Simulation summary

Compound & Symmetry & System & Theory & Cu site moment, m(Cu) [μB] & Relaxation volume ΔV_rel [Å^3] & Shortest Cu-B interatomic distance [Å] \\
\hline
hexagonal NbB2 (niobium diboride) & P6/mmm & additional atom of copper, kick-out configuration on an B site & r2SCAN & 0 & 17.7 & 1.95 \\